crystal  symmetry  method  formation energy from the elements [eV/atom]
tetragonal MgPtH  P4/mmm  r2SCAN meta-GGA  -0.56